Computed values

According to DFT-HSE06, a 2D form of TaMoS₃Te [P2/m] (2-layer) has a theoretical band gap of 0.00 eV.